compound, case, functional, remark, result
gaseous BH3(OMe2)⁻, "doublet, in loosely held pieces, anion of: (dimethyl ether)trihydridoboron", ωB97X-D3(BJ), the ion is at best metastable, shortest boron–hydrogen distance 1.214 Å; R_B–O 4.463 Å
gaseous BH(AsH3)⁺, "doublet, rearranged, cation of: (arsine)hydridoboron", ωB97X-D3(BJ), -, shortest boron–hydrogen distance 1.178 Å; R_B–As 2.063 Å